## outward diffusion of H on Si-terminated RhSi (011) (MnP type), axes b < a < c, the most weakly bound atom of an adsorbed layer of 10.1 H atoms/nm² (8 per cell), with the others left on the surface, from its most stable site up to 2.15 Å deep to that on the surface, no tunneling
BEEF-vdW + harmonic transition-state theory on rescaled rev-vdW-DF2 geometries and vibrations results
remark: not checked against measurements
rate constant at 200 °C expressed as log₁₀(k/s⁻¹): 11.7
rate constant at 300 °C expressed as log₁₀(k/s⁻¹): 12.0
rate constant at 400 °C expressed as log₁₀(k/s⁻¹): 12.1

## ligand redistribution MoO2Cl2(g) + Ga(CH3)3(g) → MoO2(CH3)Cl(g) + Ga(CH3)2Cl(g)
transition-state theory with Eckart tunneling on ωB97M-V//ωB97X-D3(BJ) results
remark: not checked against measurements; overstated, as the saddle lies below the reactants
log10 of the reaction efficiency k/k_coll at 100 °C in the high-pressure limit: -6.3
log10 of the reaction efficiency k/k_coll at 200 °C in the high-pressure limit: -6.2
log10 of the reaction efficiency k/k_coll at 300 °C in the high-pressure limit: -6.1
log10 of the reaction efficiency k/k_coll at 400 °C in the high-pressure limit: -6.0